Within r²SCAN, interstitial H near the interface of SiO2 on GaN(1-100) (0.1 Å into the amorphous SiO2 from interface 1, bonded to 1 O at charge +1, bonded to 1 Si at charge -1) (remark: one site in one model; its depth differs with its charge; the same calculation in HSE06 missed its lab check) is found to have an energy of the +1/-1 transition level relative to the valence-band edge of GaN of 2.34 eV.